Calculations on CsTaOBrCl3 (P1) with hybrid DFT (HSE06) yield a calculated electronic band gap of 3.79 eV.

Calculations on monoclinic Sr2YAgSe4 (P2/m, monoclinic) (at p = 2 GPa) with evGW0@r2SCAN yield a calculated electronic band gap of 1.97 eV.

With DFT (r2SCAN), we obtain for tetragonal Ba2Zn2AsSbF2 (P4mm, tetragonal) (-0.5% [100] uniaxial strain) (remark: doubtful: the gap is so narrow that the bands may be crossed or inverted) a calculated electronic band gap of 0.13 eV.

Calculations on tetragonal La2SbSe (P4/mmm, tetragonal) with DFT (LDA) yield a calculated electronic band gap of 0.00 eV.